DFT results

orthorhombic Ta2P [Pnma] by PBEsol -> volume 15.5 Å³ per atom
monoclinic Ca2RuBiO6 [C2/m] by HSE06 -> largest spin moment on one atom 2.184 μB
orthorhombic ZnCd3SeTe3 [Amm2] by PBEsol -> volume 31.1 Å³ per atom
rhombohedral CdGa4As4Se [R3m], uniaxial [11-20] strain of +3% by HSE06 -> lattice constant c 50.25 Å, density 5.263 g/cm³, mean distance to the nearest neighbour 2.474 Å, shortest distance from Ga to its first shell of neighbours 2.432 Å, longest distance from Ga to its first shell of neighbours 2.499 Å, mean transverse strain -0.649 %
cubic Ti2MoNi [Fm-3m] by r²SCAN -> density of states within about 0.2 eV of the Fermi level 0.480 states/eV per atom, mean Fermi velocity 3.510 10⁵ m/s
monoclinic Mo2Re2S7Te [Pm] by rev-vdW-DF2 -> computed band gap 0.00 eV
cubic ZrRuCo4 [F-43m], biaxially strained by +1% in the (001) plane by BEEF-vdW -> density of states within about 0.2 eV of the Fermi level 1.089 states/eV per atom, spin polarisation near the Fermi level -61.69 %, largest spin moment on one atom 1.492 μB
orthorhombic K2SnAs2 [Ibam] by r²SCAN -> computed band gap 1.32 eV
trigonal In6As5Sb [P3m1] by LDA -> computed band gap 0.00 eV
monoclinic NbSn2Se2S4 [C2/m], biaxially strained by -1.5% in the (001) plane by HSE06+D3(BJ) -> density of states within about 0.2 eV of the Fermi level 0.148 states/eV per atom, energy relative to the unstrained cell 3.572 meV/atom, mean in-plane stress, positive in tension -1.855 GPa
trigonal LuCuP2Se6 [P-31c] by rev-vdW-DF2 -> formation energy -0.49 eV per atom
NaLi2IrH6 [P-3m1] by LDA -> formation energy -0.53 eV per atom